[transition-state theory on r²SCAN+rVV10] GeSe with an amorphous structure, reaction Ge-Ge + H2S → Ge-SH + H-Ge of one molecule with one Ge-Ge bond, one 2.6 Å bond taken as representative, with the attacked Ge bonded to 3 Se and 1 Ge and the leaving Ge bonded to 2 Se and 1 Ge at angles of 94° and 103° to the bond (remark: not checked against measurements; a learned potential made the glass; other bonds change too; the attacked bond doesn't fully break; no tunnelling or back reaction): log10 of the rate per bond in s⁻¹ (in equilibrium with the gas at 1 bar, 400 °C) = -9.3, log10 of the rate per bond in s⁻¹ (in equilibrium with the gas at 1 bar, 900 °C) = -3.0